First-principles data

When TS2 for cleavage of the Cd–Te bond of the CdTe model cluster Cd(OH)(H2O)2-TeH by HBr in water (3 further explicit waters, etchant at 1 mol/L, its parts already together, a path on which the metal first binds the new group; at this point: Cd-O forms and Cd-Te breaks) is calculated with B3LYP-D4/C-PCM, the d(Cd–Te) for the bond to the leaving group is 3.818 Å, the magnitude of the imaginary wavenumber is 44 cm⁻¹, the length of the forming Cd–O bond is 2.375 Å and the angle between the incoming and leaving groups at the reaction center is 68 °.